First-principles data

At the r2SCAN+rVV10 level, initially bare Ru(10-10), after adsorbing 8.7 F per nm² (0.92 nm² cell) (remark: from a provisional projection; its electronic state is in doubt; r2SCAN+rVV10's magnetism here may be an artefact) shows a mean F-Ru ICOHP (added F bonded to 2 Ru) of -2.40 eV and a mean F-Ru bond order ICOBI (added F bonded to 2 Ru) of 0.27.